Crystal	Space group	Case	experimental value	Theory	Remark	Result
HgMgAgTlS₄	I4̄, no. 82	-	-	r2SCANh	-	volume 25 Å³/atom
IrBi₂O₆	P4₂/mnm, no. 136	-	-	DFT (r2SCAN)	-	formation energy -1.0 eV/atom
TaGaBa₂O₆	P6₃mc, no. 186	(101̄0) surface	-	DFT (r2SCAN)	-	ionization energy 5.2 eV
InWO4	Cmmm	-	-	r2SCAN+U	the magnetic order is undecided	net magnetic moment 0.2 μB/atom
Heusler GaNbCo₂	-	(1 1 0) surface	-	DFT (r2SCAN)	-	surface energy 2.5 J/m2
Zr2Ge3	Pmmn	(001) surface, sites: 1	-	RPA, on RPBE's structures	-	adsorption energy of H in the RPA -0.10 eV; adsorption energy of OH in the RPA 0.05 eV; adsorption energy of H less that of OH in the RPA -0.15 eV
Ca₄LiB₃N₆	Im3̄m, no. 229	-	-	an estimate of Ce³⁺'s light (r2SCAN+U ΔSCF and a learned potential's force constants, scaled to measurement)	-	estimated energy of Ce³⁺'s 5d-4f emission 2.19 eV
ZrSc₂Y₂GdO₁₂	Cm, no. 8	-	-	DFT (r2SCAN)	-	density 5.33 g/cm³; energy above competing phases 96 meV/atom; cohesive energy 6.53 eV/atom
Os₂GeSi₂	Pbcn, no. 60	-	-	DFT (r2SCAN)	-	volume 14 Å³/atom
face-centered cubic Pt	-	(3 3 1) surface	Pt (Fm-3m): mean surface energy = 2.28 J/m² (at the melting point)	DFT (r2SCAN)	-	surface energy 1.9 J/m2
AlZn₆CuTe₂S₆	Cm, no. 8	-	-	DFT (r2SCAN)	-	net magnetic moment 0.0 μB/atom
PbFCl-type YOCl	-	-	-	hybrid DFT (HSE06)	-	theoretical least direct gap 6.42 eV; theoretical band gap with spin-orbit coupling 6.37 eV
Gd2IrTe	P21/m	-	-	r2SCAN+rVV10	-	formation energy -1.2 eV/atom
Ca₈Ge₁₁OsO₃₂	C2/m, no. 12	-	-	DFT (r2SCAN)	-	density 4.94 g/cm³; energy above competing phases 28 meV/atom; cohesive energy 5.35 eV/atom
Li₂Si₄O₉	P2₁/c, no. 14	-	-	DFT (r2SCAN)	-	volume 12 Å³/atom
TaNb	P42/mmc	(101) surface	-	DFT (r2SCAN)	-	surface energy 2.4 J/m2
IrSiTe	Pbca	-	-	hybrid DFT (HSE06)	-	theoretical least direct gap 1.05 eV; theoretical band gap with spin-orbit coupling 0.96 eV
TaLa₃SeS₆	P6₃, no. 173	-	-	DFT (r2SCAN)	-	density 5.07 g/cm³; energy above competing phases 37 meV/atom; cohesive energy 5.64 eV/atom
Cs3Al2H3F6	P63/mmc	-	-	r2SCAN+rVV10	-	volume 18 Å³/atom
BiKO₃	P6₃22, no. 182	-	-	hybrid DFT (HSE06)	-	theoretical least direct gap 2.83 eV; density 5.73 g/cm³
CoFe₆Ge	R3̄m, no. 166	-	-	DFT (r2SCAN)	-	shear modulus 70 GPa; Young's modulus 185 GPa
TiPbI₆	P1̄, no. 2	-	-	DFT (r2SCAN)	-	electronic permittivity by r2SCAN 7.98
Pd₂Th	I4/mmm, no. 139	-	-	DFT (r2SCAN)	-	volume 21 Å³/atom
Mn₄Mg₂₁Ca₃O₃₂	Cmmm, no. 65	-	-	hybrid DFT (HSE06)	-	density 3.67 g/cm³; energy above competing phases 43 meV/atom
PuTl₂O₄	Pbam, no. 55	-	-	hybrid DFT (HSE06)	-	theoretical least direct gap 1.66 eV
AgPN₂	I4̄2d, no. 122	-	-	DFT (r2SCAN)	-	net magnetic moment 0.0 μB/atom
Hf3Te2	I4/mmm	-	-	r2SCAN+D4	-	bulk modulus 50 GPa
In2AlN3	Cc	-	-	r2SCAN+rVV10	-	shear modulus 75 GPa; Young's modulus 195 GPa
Zn₃AsTe₂	Cmc2₁, no. 36	-	-	DFT (r2SCAN)	-	bulk modulus 53 GPa
epsilon-TiO	-	-	-	DFT (PBEsol)	-	bulk modulus 238 GPa
Al₄Zn₄Mg₃Cu₆Se₁₆	P1, no. 1	(0 1 0) surface	-	DFT (r2SCAN)	-	surface energy 0.5 J/m2
Nd2Ti2O7	Fd-3m	-	-	hybrid DFT (HSE06)	4f moments left out	net magnetic moment 0.0 μB/atom